Computed values

Within r²SCAN+rVV10, Sr4Sb2O(110) surface in I4/mmm (remark: perhaps lowered by a distortion) is found to have a γ_surf of 0.49 J/m2.